Fe1 Hf1 O6 Sr2 (C2/m, monoclinic) by r²SCAN+U -> modulus of the Fe atomic spin moment with SO coupling 3.47 μB